Calculated properties

formula & case & theory & ΔH$_{f}$ [eV atom⁻¹] & observed \\
\hline
fluorite-type BaF$_{2}$ & initial structure: fluorite & r²SCAN & -4.21 & formation enthalpy -4.16 eV/atom (298 K) \\